SrMnN (P4₂/mmc) was studied in r²SCAN, where its crystallographic density D_x equals 4.66 g/cm3, its cohesive energy E_c equals 3.94 eV/atom and its DOS(E_F) equals 0.119 per eV per atom.
Within r2SCAN+rVV10, Sr(SeCN)2 (C2/c) is found to have a crystallographic density D_x of 3.50 g/cm3, an E_hull (compound itself excluded from the hull) of 264 meV per atom and a cohesive energy E_c of 5.05 eV/atom.
FeMoF₆ (Imma) was studied in a test of r2SCAN+U's magnetic order (no splitting calculated), where its HSE06 mean altermagnetic band splitting equals 0.000 eV.
LiLaCdAs₂ (P3m1) was studied in r²SCAN, where its computed band-gap energy equals 1.17 eV.
Within r2SCAN+rVV10, Sr₃Zn₂O₄I₂ (I4/mmm) is found to have a modulus of rigidity of 29 GPa and a modulus of elasticity in tension of 72 GPa.
K₃NbO₄ (I-42m) was studied in r²SCAN, where its average volume per atom equals 21.6 Å^3/atom.
Within r²SCAN, RbNb₂O₄ (Cmm2) is found to have a heat of formation of -2.57 eV/atom.
TlSbO3 (I213) was studied in G0W0@r2SCAN (with r2SCAN's spin-orbit coupling added), where its smallest direct bandgap in single-shot GW (G₀W₀) with spin–orbit effects equals 4.05 eV and its computed G0W0+SOC direct–fundamental gap difference equals 0.01 eV.
La2YCrO6 (P21/c) was studied in r2SCAN+U, where its net magnetic moment μ equals 0.00 μ_B/atom.
Within r2SCAN+rVV10, CrVO(PO4) (Imma) is found to have a site magnetic moment (max.) of 2.48 Bohr magnetons, a μ_0M_s of 0.00 T and an energetic preference for ferromagnetism over the lowest-lying alternative ordering of -70.2 meV per magnetic atom.
Within GGA-PBE, BaS₂ (C2/c) is found to have a crystallographic density D_x of 3.72 g/cm3, an E_hull (compound itself excluded from the hull) of -22 meV per atom and a cohesive energy E_c of 4.12 eV/atom. Experiment gives it a density of 3.84 g/cm³ (YbS2 type, single crystal, X-ray density, X-ray diffraction).
Cs₂AgAuC₄ (I4/mmm) was studied in HSE, where its net magnetic moment μ equals 0.00 μ_B/atom.